crystal & symmetry & case & method & WF [eV] \\
\hline
Ni2TlS2 & I4/mmm & (101) surface, 3.6 Å film & LDA & 4.74 \\
PW & - & (100) surface slab, about 8 Å thick & PBEsol & 5.00 \\